{"formula": "orthorhombic titanium disilicide", "sg": "Fddd", "case": "randomly placed Cl atoms on Si sites, defect-to-lattice-site ratio 11.9:100, corresponding to 18% of the silicon positions", "xc": "PBEsol", "density [g/cc]": 4.10, "volume dilatation referred to a perfect lattice of as many sites (uncertain by no less than 0.5 percentage points) [%]": 4.6}
{"formula": "tetragonal (P42/nmc) Hf0.5Zr0.5O2 with N on 3.12% and F on 3.12% of the anion sites", "case": "cell and ions relaxed to zero stress, single Hf16Zr16O60N2F2 SQS cell", "xc": "r²SCAN+rVV10", "remark": "the tetragonal cell is distorted, and is tetragonal only on average", "density [g/cc]": 8.240, "effective polar-mode frequency [cm-1]": 227}
{"formula": "cation-codoped polar orthorhombic Hf0.5Zr0.5O2 containing Ba (6.25% of cation sites) and Nb (12.5% of cation sites)", "case": "cell and ions relaxed to zero stress, single Hf13Zr13Nb4Ba2O64 SQS cell", "xc": "r²SCAN+rVV10", "density [g/cc]": 7.863, "effective polar-mode frequency [cm-1]": 286}
{"formula": "cation-codoped polar orthorhombic HfO2 containing Y (6.25% of cation sites) and P (6.25% of cation sites)", "case": "cell and ions relaxed to zero stress, single Hf28Y2P2O64 SQS cell", "xc": "r²SCAN+rVV10", "density [g/cc]": 9.583, "effective polar-mode frequency [cm-1]": 266}